a-InZnO (In:Zn = 1:2), O atom (neighbours Zn at 2.07 Å (which has 4 O), Zn at 2.12 Å (4 O), In at 2.16 Å (5 O), In at 2.20 Å (5 O); 3.0 Å from the defect) at an O vacancy holding one H (charge +1; as H on metal; the missing O was bonded to 1 In and 3 Zn; nearest metals Zn at 1.9 Å, Zn at 2.0 Å, In at 2.3 Å, Zn at 2.6 Å and Zn at 3.4 Å) by r²SCAN (remark: not checked against measurements; a learned potential made the glass; without the cell's charged background, about 0.2 eV higher per unit of positive charge; with the core hole its sign may differ) => O 1s BE shift (initial state only) vs. mean O BE of the defect-free film -0.13 eV, change in the atom's initial-state O 1s binding energy on introducing the defect 0.36 eV
Si(NHSiH$_3$)(NH$_2$)$_2$-NH$_2$ + HO$_2$⁻ (O-O intact) in aqueous solution, Si-N bond cleavage (silicon nitride cluster model), extra explicit waters: 3, etchant: 1 M, mechanism: associative by PBE0-D3(BJ)/SMD//B3LYP-D4 (remark: this method missed its lab check; ωB97M-V's Si-N barriers are far below those from measured etch rates) => ΔG‡(25 °C, largest rise from reactants or any earlier minimum) 40.6 kJ/mol, lg(k/s⁻¹) per bond from Eyring theory at 25 °C and c(etchant) = 1 mol/L 5.7
one Nb atom on substrate-free monolayer 1H-MoTe$_2$ with an isolated O_Te point defect in the top Te sublayer by HSE06+rVV10 on r2SCAN+rVV10 geometries (remark: the same calculation in r2SCAN+rVV10 missed its lab check; the top is a crossing of two electronic states) => transition-state energy relative to the isolated atom, for passage through the sheet -1.64 eV, ΔE$_{TS}$ for passing through the sheet (ref. adatom on pristine sheet) 0.66 eV
a-GaZnO (Ga:Zn = 1:1), O atom (bonded to 1 Ga and 2 Zn; 2.69 Å from the defect) at an O vacancy with one H 4.0 Å away (charge -1; as H on metal; the missing O was bonded to 2 Ga and 2 Zn; the metals nearest to the vacant site are Ga at 1.3 Å, Zn at 1.8 Å, Zn at 2.1 Å, Zn at 3.2 Å and Zn at 3.4 Å) by r²SCAN (remark: not checked against measurements; a learned potential made the glass; metals trap two of the electrons; without the cell's charged background, about 0.2 eV higher per unit of positive charge; with the core hole its sign may differ) => O 1s BE shift (initial state only) vs. mean O BE of the defect-free film -0.67 eV, change in the atom's initial-state O 1s binding energy on introducing the defect -0.38 eV
substrate-free 1L 2H-MoS$_2$ with one Cs adatom by HSE06 (remark: depends on the cell's size; not checked against measurements) => formation energy of the neutral defect relative to bulk bcc Cs -1.16 eV
monoclinic HfO$_2$ [No. 14], Zr–La defect pair (Zr$_\text{Hf}$–La$_\text{Hf}$), total magnetic moment 3 μB for q = +2 and 2 μB for q = +1 by DD-r2SCAN => ΔQ in the one-dimensional configuration coordinate diagram (+2/+1) 3.51 amu^½ Å, largest atomic displacement between the +2 and +1 charge states 0.15 Å
In-Ga-Zn oxide (amorphous, 2:1:3 metal atomic ratio), O atom (bonded to 2 In and 2 Zn; to 3 In and 1 Zn without the defect; 2.03 Å from the defect) at an O vacancy (charge +2; the missing O was bonded to 1 In and 3 Zn; nearest metals Zn at 1.9 Å, Zn at 2.1 Å, In at 2.5 Å, Zn at 2.6 Å and Zn at 3.1 Å) by r²SCAN (remark: not checked against measurements; a learned potential made the glass; without the cell's charged background, about 0.2 eV higher per unit of positive charge; with the core hole its sign may differ) => O 1s BE shift (initial state only) vs. mean O BE of the defect-free film 0.23 eV, change in the atom's initial-state O 1s binding energy on introducing the defect 0.27 eV
In-Ga-Zn oxide (amorphous, 1:3:2 metal atomic ratio), O atom (bonded to 2 Ga and 1 Zn at 1.82 to 1.98 Å), pristine, quenched model 8 by HSE06 on r2SCAN geometries (remark: such values missed their lab check; a learned potential made the glass) => C_Q(¹⁷O) 5.64 MHz
β-Ga2O3 [C2/m], Ge on Ga's site next to Ti on Ga's site, charge +1, spin 1/2, on the Ga site with 4 O at a mean 1.84 Å and the Ga site with 6 O at a mean 2.00 Å, about C1 symmetry, nucleus: Ga with 4 O at 1.82 to 1.88 Å, 3.32 Å from the atom with the most spin by PBEsol on HSE06 geometries => e²qQ/h for ⁶⁹Ga 23.6 MHz, spin-up minus spin-down electron count in the atom's Voronoi cell 0.003 electrons
subsurface S interstitial at the Rh(211) stepped surface, 1.4 × 10¹⁴ S atoms/cm², most stable position in the 2.15–4.3 Å depth range by rev-vdW-DF2 (remark: this method missed its lab check on pure metals; metastable, as a structure with a displaced host atom lies lower) => absorption energy E$_{abs}$ (S from gaseous H$_2$S minus H$_2$, negative values exothermic) 2.01 eV, energy relative to the adsorbed state S* 4.68 eV
B atom occupying an Nb site in amorphous NbN, avg. over sites by r²SCAN (remark: not checked against measurements; a learned potential made the glass; sites were chosen for an easy hop of the host's atom) => barrier to jump into a neighbouring Nb vacancy 1.26 eV
a-InGaO (In:Ga = 1:5), In atom (bonded to 6 O at 2.05 to 2.55 Å), pristine, quenched model 3 by r²SCAN (remark: such values missed their lab check, which had only other elements; a learned potential made the glass) => quadrupole coupling constant C_Q of ¹¹⁵In 252 MHz, quadrupolar asymmetry 0.55
MgCp2 adsorbed on bare TiN(111), ending in Ti, non-dissociative adsorption, θ = 1.08 nm⁻² by r2SCAN+rVV10 (remark: partly dissociated, with a bond stretched by over 18%; may include a change of the slab's magnetic state; the slab's magnetism is unchecked; the slab's magnetism is probably much exaggerated; at best metastable, as a reacted form is lower in r2SCAN+rVV10) => deformation energy of the substrate 0.62 eV, distortion energy of the adsorbate, E$_{dist}$,ads 9.72 eV, interaction energy between the deformed adsorbate and the deformed surface -14.08 eV, nonlocal correlation contribution to the adsorption energy (dispersion) -1.03 eV
a free-standing (101) film of 8 cation layers cut from polar orthorhombic (Pca21) Hf0.5Zr0.5O2, polar axis c, Hf and Zr in alternate planes, with 1 NH3 taken up on each face per 37 Å² cell by r2SCAN on r2SCAN+rVV10 geometries (remark: not checked against measurements) => ΔE$_{bulk}$ of the parent phase relative to the m-phase (P21/c) 54.6 meV per cation
fluorine-assisted abstraction BH$_3$* + F* → BH$_2$* + HF* on Ir(211) precovered with 12.8 F per nm², lateral cell area: 1.09 nm² by harmonic transition-state theory on rev-vdW-DF2 (remark: this method missed its lab check on clean surfaces' barriers; the layer rearranges into a higher form than its reference, and a lower one may exist) => log10 of the site-normalized forward rate constant in s⁻¹ at unit coverages, 200 °C 1.4, log10 of the site-normalized forward rate constant in s⁻¹ at unit coverages, 300 °C 3.5, log10 of the site-normalized forward rate constant in s⁻¹ at unit coverages, 400 °C 5.0
protolytic equilibrium [Sn(C$_2$O$_4$)(OH)$_2$(H$_2$O)$_2$] ⇌ [Sn(C$_2$O$_4$)(OH)$_3$(H$_2$O)]⁻ + H⁺ in aqueous medium, ligand, in any protonation state: oxalate by ωB97M-V/SMD//B3LYP-D4 with 12 explicit outer waters (remark: this method missed its lab check; the method's mean absolute error on like measurements is 1.6 log units) => acid dissociation exponent at 25 °C 0.8, standard-state reaction Gibbs free energy (25 °C) 4.7 kJ/mol
the aqueous cleavage of the Si-N bond of Si(NHSiH3)F2-NHSiH3 (a cluster model of silicon nitride) by F⁻ with NH4⁺, 3 further explicit waters, etchant at 1 mol/L, its parts already together, associative path by ωB97M-V/C-PCM//B3LYP-D4 (remark: this method missed its lab check; a lower path may exist; ωB97M-V's Si-N barriers are far below those from measured etch rates) => ΔG‡(25 °C, largest rise from reactants or any earlier minimum) 51.5 kJ/mol, log10 of the pseudo-first-order Eyring rate constant per bond in s⁻¹ at 25 °C and 1 mol/L preassociated etchant 3.8
monoclinic ZrO$_2$ [No. 14], N–Mg defect pair (N$_\text{O}$–Mg$_\text{Zr}$), charge 0, at a 3-fold site of O, C1 symmetry, local vibrational mode: the only one, mainly a stretch of O-N by RPBE at r2SCAN's lattice (remark: its lab check passed, but had no case like this) => wave number within the harmonic approximation 1033 cm-1
reaction HfH(NH2)CpCl* → Hf(NH2)CpCl* + H* on Hf/N-terminated HfN(100) by rev-vdW-DF2 => breaking Hf-H bond distance at the TS 3.44 Å, magnitude of the imaginary frequency at the transition state in the rigid-slab approximation 197 cm-1, net QTAIM charge on the adsorbate in the transition state -0.89 e, ΔE$_{ZPE}$‡ for the forward reaction -0.09 eV
Li on Cu's site in amorphous Cu50Zr50, mean over sites by r²SCAN (remark: not checked against measurements; a learned potential made the glass) => E$_f$ of the substitutional defect relative to bulk Li and bulk Cu 1.07 eV
OH/H-terminated Si(100)-(2×1) (one of each per dimer, all OH on the same side of the dimer row), surface O atom (bonded to H, and to Ti of the adsorbate; accepting an H bond from O; 0.8 Å above the adsorbate-free surface's top heavy atom) beside reacted Ti(OMe)4 (turned into C4H13O5Ti (with OH from the slab, on Si)), θ = 0.85 nm⁻² by r2SCAN+rVV10 (remark: the surface is metastable, as it has a lower form; other products may be lower) => d(O–H) 0.96 Å, surface–adsorbate O–Ti bond length 1.93 Å, H-bond distance as acceptor, measured to the H on the donor O 1.84 Å
NH$_2$ adsorbed on the Mo(110) surface precovered with 3.6 × 10^14 PF$_3$/cm², lateral cell area: 1.12 nm² by rev-vdW-DF2 => net Bader charge of the adsorbate -0.45 e, adsorption-induced work function change -0.02 eV, upper end of the adsorbate's harmonic vibrational spectrum 3406 cm-1
wurtzite GaN [No. 186], N–Mn defect pair (N$_\text{i}$–Mn$_\text{Ga}$), charge -1, spin 2, about Cs symmetry, nucleus: Ga with 4 N at 1.92 to 1.96 Å, 3.07 Å from the atom with the most spin, mean of 2 alike by DD-PBE0 on HSE06 geometries (remark: the isotropic part lacks core polarization) => ⁶⁹Ga isotropic hyperfine coupling 8.48 MHz, anisotropic part (A∥ − a$_{iso}$)/2 of the ⁶⁹Ga hyperfine interaction 0.78 MHz
bilayer of GaSe-type In2SeTe (Se-In-In-Te from the bottom) in AbbA BccB stacking, stacking listed bottom to top, anions in uppercase by rev-vdW-DF2 (remark: not checked against measurements; sensitive to the choice of valence shells) => interlayer distance between facing atomic planes 3.082 Å
β-Si3N4(0001) with 6.0 F and 6.0 NH per nm², etch step H(g) → H (on the site's own Si), with the surface's N-Si parted (the first reaction of H• near the Si-N back bond (to *NH) of (*N)2(*NH)SiF), 1.50 nm² cell by transition-state theory on rev-vdW-DF2//r2SCAN+rVV10 (remark: r2SCAN+rVV10 missed its lab check on barriers; a lower path may exist; another bond may react more easily; semilocal DFT tends to lower or remove radicals' barriers; the saddle may be that of another motion) => log10(r/s⁻¹) for barrier crossing per vacant site from the gas at 1 Torr and 25 °C -12.9, log10(r/s⁻¹) for barrier crossing per vacant site from the gas at 1 Torr and 250 °C -5.5, log10(r/s⁻¹) for barrier crossing per vacant site from the gas at 1 Torr and 600 °C -1.6
(100) face of bare copper, ordered monolayer of the amine C6H7N (R-NH2 → RNH2*, R = phenyl), 5.26 × 10¹⁴ molecules/cm², 2 per cell by rev-vdW-DF2 (remark: this kind of calculation missed its lab check; such tilts were far too large; not every molecule is bonded to the surface) => average tail tilt angle from the surface normal 68.5 deg
NH2 adsorbed on 4H-SiC(000-1), with one H on each top C atom, coverage 1.02 per nm², intact by r2SCAN+rVV10 (remark: not checked against measurements; at best metastable, as a reacted form is lower in r2SCAN+rVV10; a bond of the surface opens) => adsorption energy, negative when adsorption is favourable -0.52 eV
SiH$_2$Cl$_2$(ads) → SiH$_2$Cl(ads) + Cl(ads) on Me-amd-precovered (3.2 nm⁻²) Co/Si-terminated CoSi(100), 1.56 nm² cell, Me-amd: N,N'-dimethylacetamidinate by optB88-vdW//rev-vdW-DF2 (remark: the same calculation in rev-vdW-DF2 missed its lab check on clean surfaces' barriers; the layer rearranges into a lower form than its reference; the layer has a lower arrangement that the search missed) => activation barrier for the back reaction starting from separately adsorbed products 1.30 eV
Mg_Ga near the SiO$_2$/GaN polar-face interfaces, interface 1 (SiO$_2$ on Ga-polar GaN(0001)), 3.5 Å into the GaN by HSE06 (remark: one site in one model; one charge is only metastable; this method missed its lab check) => E(0/-1) − E$_V$, with E$_V$ of GaN -0.09 eV
interstitial O near the interface of ZrO2/SiO2 on Si(001), 0.2 Å into the amorphous SiO2 from interface 3, the second interface of SiO2 with ZrO2, bonded to 1 O + 2 Zr at charge 0, bonded to 2 Zr at charge -2 by HISS (remark: one site in one model; the defect moves or rebonds away from this site; not converged with the cell's size; its depth differs with its charge; the same calculation in HSE06 missed its lab check) => effective correlation energy U_eff at charge state -1 -1.36 eV
a-InZnO (In:Zn = 1:5), In atom (neighbours O at 2.13, 2.14, 2.15, 2.16, 2.21 and 2.29 Å; nearest metal Zn at 3.04 Å), pristine, quenched model 5 by HSE06 ΔSCF on r2SCAN geometries (remark: not checked against measurements; a learned potential made the glass) => ΔBE(In 3d) relative to the In mean in the defect-free film -0.44 eV
clean Ta-terminated θ-TaN(0001), ordered monolayer of the amine C8H19N (R-NH2 → RNH2*, R = octyl), 5.38 × 10¹⁴ molecules/cm², 2 per cell by rev-vdW-DF2 (remark: this kind of calculation missed its lab check; such tilts were far too large) => average tail tilt angle from the surface normal 24.5 deg